Simulation summary

With HISS, we obtain for the (100) surface of RhCu5 in Cmmm (3.7 Å film) a computed band gap of 0.00 eV.